Simulation summary

4H-silicon carbide, carbon-vacancy pair (C_Si–Vac_Si), 4H polytype, charge -3, spin 1/2, on the hexagonal site of Si and the quasi-cubic site of Si, about Cs symmetry, nucleus: C with 1 C at 1.69 Å and 3 Si at 1.92 to 1.95 Å, 2.74 Å from the atom with the most spin by PBEsol on HSE06 geometries => ¹³C isotropic hyperfine parameter a_iso 13.7 MHz, ¹³C anisotropic hyperfine parameter b (A∥ = a + 2b) 4.56 MHz, Voronoi spin population of the atom 0.042 electrons